Simulation summary

With r²SCAN, we obtain for the 24 Ga atoms in amorphous InGaZnO4 (defect-free, quenched sample 4) (remark: not checked against measurements; a learned potential made the glass) a SD over atoms of the Ga 1s chemical shift (initial state) of 0.17 eV, a most negative deviation of the initial-state gallium 1s binding energy from its mean of -0.45 eV and a maximum initial-state Ga 1s binding-energy shift relative to the mean over these atoms of 0.33 eV.